First-principles data

Within PBEsol, a neutral Bi vacancy in BiAsO4 (I41/a) (24-atom cell) (remark: doubtful: the moment doesn't fit the electron count, so bands are partly filled on this k-mesh) is found to have a net spin magnetisation per cell of 1.112 μB and a highest spin moment of any atom of 0.128 μB. The (110) facet of B1 BaTe (slab thickness = 7.5 Å) was studied in PBE, where its E_vac − E_CBM equals 2.70 eV. As measured, BaTe (cubic, Fm-3m) has an electron affinity of 1.43 eV (298 K).